{"compound": "wurtzite Al0.75Sc0.25N alloyed with Lu at 12.5% of the cation sites", "system": "zero stress, one Al30Sc12Lu6N48 special quasirandom structure (SQS)", "method": "r2SCAN+rVV10", "effective coordination number of aluminum": 4.0, "average bond distance of Al to its bonded neighbors [Å]": 1.910, "effective coordination number of lutetium": 4.1, "average bond distance of Lu to its bonded neighbors [Å]": 2.162, "effective coordination number of scandium": 4.0, "average bond distance of Sc to its bonded neighbors [Å]": 2.088}
{"compound": "the reaction CH3N(CH)NH2* → CH3NCH* + NH2* on Rh(111)", "method": "optB88-vdW//rev-vdW-DF2", "remark": "the same calculation in rev-vdW-DF2 missed its lab check", "activation energy (Ea) relative to the adsorbed reactant state [eV]": 0.20}